First-principles data

Formula & System & Method & Remark & Result \\
\hline
(2×1)-reconstructed Si(100) surface with each dimer capped by one OH and one H and all OH on the same side of the row & band of the symmetric C-H stretch of CH3 bonded to C (3 modes per cell) at the reacting site after the step O-H* + Hf(NEtMe)4 → O-Hf(NEtMe)3* + HNEtMe, cell covering 1.2 square nanometres & r2SCAN+rVV10 & not checked against measurements; the product may have lower forms & IR intensity per cell with the field normal to the surface 13 km/mol \\
amorphous InGaZnO$_4$ with 6.9 OH/nm² & band of the Ga-O stretch of OH bonded to Ga and Ti (one mode per cell) at the reacting site after the step O-H* + TiCl4 → O-TiCl3* + HCl, cell covering 1.2 square nanometres & PBEsol & not checked against measurements; one small patch, and a learned potential made the glass; the product may have lower forms; rough, from few k-points & integrated IR absorption intensity per cell, summed over both in-plane polarisations 140 km/mol \\
hydroxylated (-111)-oriented monoclinic HfO$_2$ surface with 2.3 × 10¹⁴ terminal and 2.3 × 10¹⁴ bridging OH per cm² & band of the Ru-C stretch of CH bonded to two C and Ru (2 modes per cell) at the reacting site after the step O-H* + Ru(EtCp)(dmpd) → O-Ru(EtCp)* + Hdmpd (dmpd = 2,4-dimethylpentadienyl), cell covering 1.3 square nanometres & PBEsol & not checked against measurements; the product may have lower forms & IR intensity per cell with the field normal to the surface 0.9 km/mol \\
amorphous SiO$_2$ with 4.1 OH/nm² & band of the antisymmetric C-H stretch of CH2 bonded to two C (mixed with the antisymmetric C-H stretch of CH2 bonded to C and Si; antisymmetric C-H stretch of CH3 bonded to C; one mode per cell) at the reacting site after the step O-H* + O-Si(nPr)Cl2* → (O)2Si(nPr)Cl* + HCl (earlier: Si(nPr)Cl3 binds at O-H and loses Cl as HCl), cell covering 1.5 square nanometres & rev-vdW-DF2 & not checked against measurements; one small patch, and a learned potential made the glass; the product may have lower forms & IR intensity per cell with the field normal to the surface 0.0 km/mol \\
AlN(10-10), with one OH on each top Al and one H on each top N & band of the antisymmetric Al-N stretch of NH bonded to three Al (9 modes per cell), 0.9 nm² cell & PBEsol & not checked against measurements & IR intensity per cell with the field normal to the surface 4.3 km/mol \\
bare (0001)-oriented Ru & band of the umbrella of CH3 bonded to Ru and Si (2 modes per cell) at the reacting site after the step SiHMe3 → SiMe3* + H*, cell covering 1.0 square nanometres & r2SCAN+rVV10 & not checked against measurements; the product may have lower forms & IR intensity per cell with the field normal to the surface 2.6 km/mol \\
bare (111)-oriented Rh & band of the symmetric Rh-Si stretch of SiH bonded to three Rh (one mode per cell) at the reacting site after the step SiH2Cl* → SiH2* + Cl* (earlier: SiH2Cl2 dissociates at its bond to Cl), cell covering 1.0 square nanometres & PBEsol & not checked against measurements; the product may have lower forms & IR intensity per cell with the field normal to the surface 2.3 km/mol \\
(0001) surface of β-Si$_3$N$_4$ bearing 6.0 NH$_2$ and 6.0 NH per square nanometer & band of the umbrella of CH3 bonded to N (4 modes per cell) at the reacting site before the step N-Hf(NH2)(NMe2)2* + NH3 → N-Hf(NH2)2(NMe2)* + HNMe2 (earlier: Hf(NMe2)4 binds at N-H and loses NMe2 as HNMe2, then NH3 replaces the grafted group's NMe2 with NH2, releasing HNMe2), cell covering 1.5 square nanometres & r2SCAN+rVV10 & not checked against measurements & IR intensity per cell with the field normal to the surface 2.1 km/mol \\